Computed values

At the r2SCAN+rVV10 level, a loss peak (mostly the Si-O stretch of O bonded to Mo and Si) in the infrared difference spectrum (after less before, reacting groups only, field normal to the surface, 20 cm-1 line width) of the step O-Mo(NMe2)3* → O-MoH(NMe2)2* + MeN=CH2 (earlier: Mo(NMe2)4 binds at O-H and loses NMe2 as HNMe2) on α-cristobalite SiO2(101) with a single-silanol density of 4.9 nm⁻² (computational cell 1.6 nm² in area) (remark: not checked against measurements; the product may have lower forms) shows an IR intensity loss per cell (equivalent single line of the same peak height) of 330 km/mol.